Computed values

formula & system & theory & remark & transition level above valence band of 4H-SiC (+2/+1) [eV] & transition level above valence band of 4H-SiC (+1/0) [eV] & transition level above valence band of 4H-SiC (0/-1) [eV] & transition level above valence band of 4H-SiC (-1/-2) [eV] \\
\hline
C vacancy near the interface of SiO$_{2}$ on the (1-100) face of 4H-SiC & 5.6 Å into the 4H-SiC from interface 2, at a site bonded to 4 Si & TASK & one site in one model; the same calculation in HSE06 missed its lab check & 1.33 & 1.43 & 2.45 & 2.31 \\